## unsaturated bond on a Ga atom bonded to three N atoms, close to the interface of SiO2 on the polar faces of GaN, 0.7 Å into the GaN from interface 1, the Ga face, (0001), of GaN against SiO2, total charge 0, reaction: among the atoms of Ga• + H2S, a step that breaks Ga-O, Ga-O and S-H and forms Ga-H and Ga-S
hybrid DFT (HSE06) results
remark: one path at one site in one model; a more direct path may be much lower; the top is that of the reactants' approach, before the bond breaks; more than one step, with one saddle converged; not checked against measurements
energy of the transition state relative to the neutral dangling bond alone and H2S in the gas: 1.51 eV